First-principles data

| formula | symmetry | system | functional | remark | result |
|---|---|---|---|---|---|
| amorphous indium-gallium oxide (1:1 In:Ga) | - | In atom (bonded to 6 O; 3.05 Å from the defect) at interstitial H (charge -1; as a hydroxyl; nearest metals In at 2.4 Å, In at 2.5 Å, Ga at 2.8 Å, In at 2.9 Å and In at 3.0 Å) | LAK on r²SCAN geometries | such values missed their lab check, which had only other elements; a learned potential made the glass; it may ionize in a larger cell; metals trap two of the electrons, and in HSE06 such forms are almost never as stable as charge +1; includes a lasting rearrangement of the glass | ¹¹⁵In NQCC (C_Q) -172 MHz |
| polar orthorhombic (Pca21) HfO2 with N on 3.12% of the anion sites and compensating vacancies on 1.56% of the O sites | - | (111) film at +2% biaxial strain, Hf32O61N2 cell | DFT-PBEsol | not checked against measurements | lattice constant a 5.281 angstrom; lattice constant b 5.061 angstrom; c-axis length 5.086 angstrom |
| interstitial H near the interface of fully strained Si$_{0.5}$Ge$_{0.5}$ on Si(001) | - | 1.4 Å deep in Si$_{0.5}$Ge$_{0.5}$ (interface 1), coordination 1 Ge + 1 Si in charge state +1, 1 Si in charge state -1 | HISS | one site in one model; shallow levels aren't counted; its depth differs with its charge | stable charge state q at E$_F$ = E$_V$ (Si$_{0.5}$Ge$_{0.5}$) 1 e; equilibrium charge state with E$_F$ at the conduction band edge of Si$_{0.5}$Ge$_{0.5}$ -1 e |
| dissociation of adsorbed SiCl into adsorbed Cl and Si on the Ni-terminated δ-Ni$_2$Si(100) surface (lattice parameters b < a < c) | - | - | harmonic transition-state theory on rev-vdW-DF2 | this method missed its lab check on barriers; the surface itself rearranges; the saddle is mainly another motion than the bond's breaking | log10 of the reverse rate coefficient in s⁻¹ per surface site at 300 °C, for unit coverages of the reacting species 8.1 |
| [MnO$_4$]⁻ in aqueous solution | - | tetrahedral, S = 0 | B3LYP-D4/C-PCM with no outer waters | - | vibrational ZPE 34.2 kJ mol⁻¹; harmonic symmetric stretching wavenumber ν$_s$(Mn–ligand) 937 cm-1; CN(Mn) 4 |
| an O vacancy near the interface of nitrided SiO2 on the polar faces of 4H-SiC | - | 0.4 Å into the amorphous SiO2 from interface 1, the Si face, (0001), of 4H-SiC against nitrided SiO2, total charge 0, reaction: Si-Si + H2 → Si-H + H-Si | DFT (r2SCAN) | one path at one site in one model; may include a change elsewhere in the stack; not checked against measurements | E$_a$,fwd 1.84 eV; activation energy of the reverse reaction 2.18 eV; reaction energy ΔE$_r$ (E$_{FS}$ − E$_{IS}$) -0.35 eV |
| polar o-phase (Pca21) HfO$_2$ (001) film with 6 layers of metal ions and vacuum on both sides | - | polar axis c, 1×2 cell, with 2 × (OH⁻ added on the positive face and H⁺ added on the negative face), doped with 1 Al for Hf and 1 interstitial H per 52 Å² cell, dopants in the outermost cation layer at the polarization's positive face | LDA on r²SCAN+rVV10 geometries | not checked against measurements | solution energy E$_{sol}$ of Al from corundum and H$_2$O, with release of monoclinic HfO$_2$ -1.022 eV per Al |
| (CH3)2NNH2(a) → N(CH3)2(a) + NH2(a) on the iridium (111) surface | - | - | harmonic transition-state theory on r²SCAN+rVV10//rev-vdW-DF2 | the same calculation in rev-vdW-DF2 missed its lab check on barriers | log10(k$_f$/s⁻¹) at 200 °C 10.6; log10(k$_f$/s⁻¹) at 300 °C 11.0; log10(k$_f$/s⁻¹) at 400 °C 11.3; log10 of the reverse rate coefficient in s⁻¹ per surface site at 300 °C, for unit coverages of the reacting species 1.9; log10 of the reactive uptake coefficient per gas-surface collision at T = 300 °C 0.0 |
| a free-standing (-101) film of 8 cation layers cut from monoclinic (P21/c) Hf0.5Zr0.5O2 | - | Hf and Zr in alternate planes, with 1 × (O replaced by 2 F) on each face per 35 Å² cell | r²SCAN+rVV10 | not checked against measurements | mean Bader charge of the cations in cation layer 1, counted inward from the surface and averaged over the two faces 2.68 e; mean Bader charge of the cations in cation layer 2, counted inward from the surface and averaged over the two faces 2.67 e; mean Bader charge of the cations in cation layer 3, counted inward from the surface and averaged over the two faces 2.66 e; mean Bader charge of the cations in cation layer 4, counted inward from the surface and averaged over the two faces 2.66 e |
| cluster of 6 Sn atoms on adsorbate-free tetragonal W$_2$N(001) isostructural with β-Mo$_2$N | - | putative global minimum, unreacted with the surface | r²SCAN+rVV10 | this method missed its lab check; the program warned about an electronic state; the slab's magnetism may be an artefact; the surface is metastable, as it has a lower form | E$_b$ = [n E$_{adatom}$/slab − E$_{cluster}$/slab − (n − 1) E$_{slab}$]/n -0.42 eV; detachment energy of one atom to an isolated adatom -1.06 eV; energy released per atom on forming the adsorbed cluster from free gas-phase atoms (positive if exothermic) 4.52 eV; E_4 + E_2 − E$_N$ (adsorbed clusters, N the total number of atoms) -0.22 eV; E_3 + E_3 − E$_N$ (adsorbed clusters, N the total number of atoms) -0.43 eV |
| In-Ga-Zn oxide (amorphous, 1:2:1 metal atomic ratio) | - | O atom (bonded to 2 Ga and 1 Zn; 3.28 Å from the defect) at an O vacancy (charge 0; the missing O was bonded to 1 In and 2 Ga; nearest metals In at 1.6 Å, Ga at 1.7 Å, Ga at 2.9 Å, In at 3.1 Å and Zn at 3.4 Å) | DFT (r2SCAN) | such values missed their lab check; a learned potential made the glass; includes a lasting rearrangement of the glass; the sign means little, as η is near 1 | ¹⁷O quadrupolar coupling constant C_Q 5.32 MHz; quadrupole asymmetry parameter η 0.95 |
| oxidation of the SiGe model compound Ge(SiH$_3$)$_2$F–H at the Ge–H bond with HO$_2$⁻ in aqueous solution | - | with 3 extra water molecules treated explicitly, 1 mol L⁻¹ etchant, oxidation via a multistep mechanism | PBE0-D3(BJ)/SMD//B3LYP-D4 | this method missed its lab check | relative Gibbs energy of the pre-reactive complex (25 °C, separated reactants as zero) 14.2 kJ mol⁻¹; free energy of the adduct intermediate relative to the isolated reactants at 25 °C -10.8 kJ mol⁻¹; Gibbs energy of the second transition state relative to the separated reactants (Ge-O forms, H-O forms, Ge-H breaks, O-O breaks and H transfer, 25 °C) 88.0 kJ/mol; relative Gibbs energy of the post-reaction complex (25 °C, separated reactants as zero) -375.7 kJ mol⁻¹ |
| amorphous InGaZnO$_4$ quenched at 3 K/ps | - | Zn atom (bonded to 4 O; 3.24 Å from the defect) at an O vacancy holding one H (charge -1; as H on metal; the missing O was bonded to 2 In and 1 Ga; nearest metals Ga at 1.5 Å, In at 1.8 Å, In at 2.3 Å, Zn at 3.1 Å and Zn at 3.2 Å) | DFT (r2SCAN) | such values missed their lab check; a learned potential made the glass; it may ionize in a larger cell; metals trap two of the electrons, and in HSE06 such forms are almost never as stable as charge +1 | ⁶⁷Zn quadrupolar coupling constant C_Q -19.3 MHz; quadrupole asymmetry parameter η 0.79 |
| polar o-ZrO$_2$ co-doped on the cation sublattice with Y (12.5%) and Ta (12.5%) | - | no applied stress, one quasirandom Zr$_{24}$Y$_4$Ta$_4$O$_{64}$ supercell, single-domain homogeneous reversal by way of the T phase (P4_2/nmc) | r²SCAN+rVV10 | not checked against measurements | polarization switching barrier 30.6 meV per formula unit; reaction energy of polarization switching, E$_{final}$ − E$_{initial}$, without dopant rearrangement -1.6 meV per formula unit; spontaneous polarization P$_s$ (half the switched charge along c) 52.2 μC/cm² |
| gas-phase reaction Pt(CH3)3Cp → Pt(cyclo[CCHCHCHCH])(CH3)2 + CH4 | - | - | rev-vdW-DF2//PBE0-D3(BJ) | not checked against measurements | ΔH$_{rxn}$ at 298 K 129.8 kJ mol⁻¹ |
| TaTiN$_2$ | I4$_1$/amd | Cu interstitial migration, ordered phase of the alloy | PBEsol on r²SCAN geometries | not checked against measurements | diffusion barrier along [100] 0.78 eV; migration barrier in all three dimensions 0.87 eV; formation energy of the highest transition state for Cu migration, referenced to bulk Cu 8.43 eV |
| Al/Ta co-doped tetragonal ZrO$_2$ (P42/nmc) with 12.5% Al and 12.5% Ta on the cation sites | - | zero pressure, one Zr$_{24}$Al$_4$Ta$_4$O$_{64}$ SQS | r²SCAN+rVV10 | this method missed its lab check; the tetragonal cell is distorted, and is tetragonal only on average; the cell is held, and may deform if free | average clamped static dielectric constant 41.9; lowest eigenvalue of the clamped static dielectric tensor 19.3; median principal value of the static relative permittivity tensor, constant strain 46.2; highest principal static k value at fixed strain 60.3 |
| SiCl$_2$ adsorbate on Ru/Si-terminated RuSi(110) in the CsCl structure | - | - | rev-vdW-DF2 | this method missed its lab check | E$_{ad}$ (negative = bound) -2.54 eV; formation energy taking HCl(g), SiH$_4$(g) and H$_2$(g) as reference states -2.74 eV |
| Cu$_2$O(100) with bridging OH at an areal density of 5.6/nm², standing in for copper's native oxide | - | reaction O-[C4H12NSi]* + Ru(EtCp)2 → O-Ru(EtCp)* + [C4H12NSi]EtCp (Ru(EtCp)2 = bis(ethylcyclopentadienyl)ruthenium) at a full inhibitor layer of bis(dimethylamino)dimethylsilane (bound by SiMe2(NMe2)2 + H* → SiC4H12N* + C2H7N; 1.4 per nm²), less one molecule per cell,, 1.43 nm² periodic slab model | HSE06-D3(BJ)//r²SCAN+rVV10 | not checked against measurements; from a constrained structure, not a true saddle | TS energy relative to separated reactants 3.79 eV; ΔE‡ (from the adsorbed state) 5.23 eV |
| a single F adatom on Ru(0001) | - | - | RPBE | the same calculation in r2SCAN+rVV10 missed its lab check on barriers | lowest hopping diffusion barrier 0.070 eV |
| defect complex of an oxygen vacancy and an added hydrogen atom near the a-Al$_2$O$_3$/a-InGaZnO$_4$ heterointerface | - | distance from interface 2 into the amorphous InGaZnO$_4$: 6.6 Å | hybrid DFT (HSE06) | one site in one model; the passivant doesn't stay bonded at the defect | net spin moment, q = +1 0.00 μB; d$_{min}$ of the H atom (bond to O, q = +1) 0.976 angstrom; IAO charge of the H atom, charge state +1 0.39 e |
| 2H-AlN | - | interstitial B atom, q = +1, defect density 1×10²⁰ cm⁻³, without phonon-carrier scattering | PBEsol (partly with r²SCAN force constants) + T-matrix and Boltzmann transport | the same calculation in r2SCAN missed its lab check on dopants that give free carriers; the defect's scattering is probably a little low | average inverse phonon lifetime due to defects at 2 THz 0.80 ns⁻¹; average inverse phonon lifetime due to defects at 3 THz 5.9 ns⁻¹; average inverse phonon lifetime due to defects at 4 THz 40 ns⁻¹; average inverse phonon lifetime due to defects at 6 THz 220 ns⁻¹; average inverse phonon lifetime due to defects at 8 THz 130 ns⁻¹; average inverse phonon lifetime due to defects at 12 THz 130 ns⁻¹ |
| tetragonal (P42/nmc) Hf0.5Zr0.5O2 with Lu on 6.25% of the cation sites and Ta on 6.25% of the cation sites | - | stress-free, one quasi-random Hf14Zr14Lu2Ta2O64 cell | r²SCAN+rVV10 | - | mass density 8.566 g cm⁻³; effective polar phonon frequency ω$_{eff}$ 177 cm-1 |
| CH$_3$C(O)CHC(CH$_2$)O ligand detachment from Ir(CH$_3$C(O)CHC(CH$_2$)O)(CO)$_2$* to give Ir(CO)$_2$* and CH$_3$C(O)CHC(CH$_2$)O* on the Al/Ir termination of IrAl(110) | - | - | harmonic transition-state theory on r²SCAN+rVV10//rev-vdW-DF2 | the same calculation in rev-vdW-DF2 missed its lab check on barriers | log10(k$_f$/s⁻¹) at 200 °C 3.0; log10(k$_f$/s⁻¹) at 300 °C 5.0; log10(k$_f$/s⁻¹) at 400 °C 6.3; log10 of the reverse rate coefficient in s⁻¹ per surface site at 300 °C, for unit coverages of the reacting species 0.6 |
| wurtzite InN | - | Ga on the In site, charge state 0, defect concentration 1×10²⁰ cm⁻³, orientational average | r²SCAN + T-matrix and Boltzmann transport | this method missed its lab check | phonon thermal conductivity degradation (T = 300 K) 36 %; additional thermal resistivity at 300 K 4.7 m K/kW |
| amorphous TiO2 with 4.1 OH per nm² | - | reaction [C4H9O3P]H* + MoCl5 → [C4H9O3P]MoCl4* + HCl at a full inhibitor layer of butylphosphonic acid (bound by BuPO3H2 + OH* → PC4H10O3* + H2O; 3.4 per nm²), less one molecule per cell,, 1.46 nm² cell, gas at 10 Pa | transition-state theory on rev-vdW-DF2//r²SCAN+rVV10 | not checked against measurements; from a constrained structure, not a true saddle; one patch of a glass that a learned potential made; the products lie above the transition state; the reference layer relaxed to a lower form; with estimated vibrations | Arrhenius activation energy of the surface reaction starting from the adsorbed state at 400 °C 0.52 eV; common logarithm of the forward reaction rate coefficient (per second, from the adsorbed state) at 400 °C 9.3; log10 γ (γ = reaction probability per collision) at 400 °C -1.9 |
| a-SiCN:H with 39 at.% H (modeled as Si$_{36}$N$_{22}$C$_{28}$H$_{54}$) | - | reaction Si-C + CH3OH → Si-OCH3 + H-C of one molecule with one Si-C bond, molecule alongside one representative 1.87 Å linkage but not yet reacted, for attack on Si (linked to 1 N, 3 C) with C leaving (linked to 2 H, 2 Si, at 105°/113°/117° to the bond) | r²SCAN+rVV10 | the glass is a bond-switching model | net Bader charge of the silicon atom under attack 2.86 e; leaving C Bader charge -1.43 e; Bader charge on the O atom of the molecule -1.17 e; QTAIM charge of the transferred H atom 0.61 e |
| Sc-doped wurtzite GaN with Sc on 8.33% of cation sites | - | (0001)-oriented film at +1% biaxial strain, single Ga$_{44}$Sc$_4$N$_{48}$ special quasirandom structure, lowest unconstrained polarization-switching path found for 48 formula units | HSE06 on r²SCAN+rVV10 geometries | - | calculated bandgap (at the transition state) 3.10 eV |
| amorphous gallium-zinc oxide (1:2 Ga:Zn) | - | Ga atom (neighbours O at 1.92, 1.93, 1.95 and 1.97 Å; H at 1.68 Å; nearest metal Zn at 2.96 Å; 1.68 Å from the defect) at an O vacancy holding one H (charge +1; as H on metal; the missing O was bonded to 1 Ga and 3 Zn; nearest metals Ga at 1.8 Å, Zn at 1.9 Å, Zn at 2.4 Å, Zn at 3.0 Å and Zn at 3.2 Å) | DFT (r2SCAN) | not checked against measurements; a learned potential made the glass; without the cell's charged background, about 0.2 eV higher per unit of positive charge; with the core hole its sign may differ | ΔE$_B$(Ga 1s, initial state) with respect to the pristine-film Ga average 0.15 eV; initial-state chemical shift of the Ga 1s XPS binding energy from the same atom's defect-free value 0.00 eV |
| otherwise H-covered Si(001)-2×1 | - | band of the rock of GeH3 bonded to Si (mixed with the rock of GeH3 bonded to Ge; motion of the slab's own bonds; 2 modes per cell) at the reacting site after the step Ge2H6(g) → GeH3* + GeH3* (at neighbouring atoms of two dimers in one row (bare Si and bare Ge)), 2.4 nm² cell | rev-vdW-DF2 | not checked against measurements; the product may have lower forms | IR band intensity per simulation cell (electric field along the surface normal) 0.3 km/mol |
| C2H4 adsorbed on 4H-SiC(0001), with one H on each top Si atom | - | coverage 1.02 per nm², intact | r²SCAN+rVV10 | not checked against measurements | energy of adsorption, negative when adsorption is favorable -0.14 eV |
| wurtzite GaN | - | N monovacancy, charge 0, spin 1/2, about Cs symmetry, nucleus: Ga with 3 N at 1.94 to 2.00 Å, 2.96 Å from the atom with the most spin | DD-PBE0 on HSE06 geometries | - | e²qQ/h for ⁶⁹Ga 24.7 MHz; Voronoi atomic spin population ρ 0.127 electrons |